DFT results

## Ti2Ni2GeSi3 (space group Pm), +1% uniaxial strain parallel to [100]
PBE results
distance from nickel to the furthest atom in its first coordination sphere: 2.502 angstrom
⟨ε⊥⟩: -0.377 %

## NiAuSn8 (space group C222), +2.4% biaxial strain in the (100) plane
PBEsol results
distance from nickel to the furthest atom in its first coordination sphere: 2.739 angstrom
strain perpendicular to the (100) plane: -1.447 %

## Ni3Cu3Sn2 (space group Amm2)
PBE results
distance from nickel to the furthest atom in its first coordination sphere: 2.841 angstrom

## Fe2PtNi5 (space group Pmmm), -3% biaxial strain parallel to (001)
PBE results
distance from nickel to the furthest atom in its first coordination sphere: 2.617 angstrom
strain perpendicular to the (001) plane: 3.381 %

## MnFe3Co2Ni2 (space group Fmmm), +2% biaxial strain parallel to (001)
PBE results
distance from nickel to the furthest atom in its first coordination sphere: 3.144 angstrom
strain perpendicular to the (001) plane: -1.887 %

## NiCu3 (space group Cmmm)
r2SCAN results
distance from nickel to the furthest atom in its first coordination sphere: 2.881 angstrom

## Pt2Mo-type VNi2 (space group Immm)
r2SCAN results
distance from nickel to the furthest atom in its first coordination sphere: 2.535 angstrom

## NiPdSi2 (space group P21), under 8 GPa pressure
PBEsol results
distance from nickel to the furthest atom in its first coordination sphere: 2.757 angstrom
relative volume change: -3.958 %